First-principles data

Task: estimate the optB86b-vdW result for Mg4HgZnO6 [C2/m] (remark: doubtful: it includes the strain energy of another functional's geometry).
Answer: ΔH<sub>f</sub> -2.21 eV per atom

Task: estimate the PET-MAD-S 1.6 (machine-learned potential) result for InGa3P3Sb [P3m1].
Answer: ΔH<sub>f</sub> -0.34 eV per atom

Task: estimate the rSCAN result for Rb2CdF6 [Fm-3m] (remark: doubtful: it includes the strain energy of another functional's geometry).
Answer: ΔH<sub>f</sub> -2.08 eV per atom

Task: estimate the r2SCAN result for Mn<sub>5</sub>SSe<sub>3</sub>Te [R3m, rhombohedral] (remark: not the ground state).
Answer: ΔH<sub>f</sub> -0.83 eV per atom